{"formula": "Pd₁₂Au₃Sb", "sg": "P4/mmm", "xc": "r2SCAN+SOC", "density of electronic states g(E) within roughly 0.4 eV on either side of the Fermi level [states/eV per atom]": 1.004}